SnGeSi₁₀ in No. 8, +2.4% biaxial strain in the (001) plane, other dimensions held
functional: PBEsol
remark: doubtful: the gap is so narrow that the bands may be inverted
electron effective mass: 0.29 m₀

LuScTa₂O₈ in No. 5
functional: PBE
a-axis length: 6.873 Å
b: 10.85 Å
c: 5.012 Å
D_calc: 8.373 g cm⁻³
mean nearest-neighbour distance: 1.959 Å
lattice angle β of the conventional cell: 131.1 degrees